{"formula": "cubic strontium iodate (Sr(IO₃)₂)", "sg": "#205", "measured": "Sr(IO3)2 (P-1): formation enthalpy = -1019.2 kJ/mol (298 K)", "xc": "r²SCAN", "formation energy from the elements [eV per atom]": -1.1}
{"formula": "Gd2Mo3O12", "sg": "Ia-3d", "xc": "r²SCAN", "formation energy from the elements [eV per atom]": -2.6}
{"formula": "HoReB4", "sg": "Pbam", "xc": "r²SCAN", "formation energy from the elements [eV per atom]": -0.7}
{"formula": "orthorhombic HgZnBeTe₃", "sg": "#44", "xc": "r²SCAN+rVV10", "formation energy from the elements [eV per atom]": -0.3}
{"formula": "trigonal BaTi₃₀Mo₆N₃₉", "sg": "#162", "xc": "GGA-PBEsol", "formation energy from the elements [eV per atom]": -1.6}
{"formula": "triclinic Ra₂P₂S₆", "sg": "#2", "case": "spin-restricted", "xc": "r²SCAN+rVV10", "formation energy from the elements [eV per atom]": -1.4}
{"formula": "trigonal CuTaS₂", "sg": "#164", "xc": "r²SCAN", "formation energy from the elements [eV per atom]": -0.8}
{"formula": "monoclinic KSi₃P₂", "sg": "#12", "xc": "r²SCAN+rVV10", "formation energy from the elements [eV per atom]": -0.3}